HgO in C2/c was studied in HSE06+D3(BJ), where its calculated maximum gap around the Fermi energy equals 2.547 eV and its calculated highest occupied to lowest unoccupied eigenvalue gap equals 2.547 eV. When HgO (Pnma) is measured, the band gap is 2.2 eV.